First-principles data

SrY2S3 in Immm
functional: WC
average DOS within approximately ±0.2 eV of the Fermi level: 0.364 states/eV per atom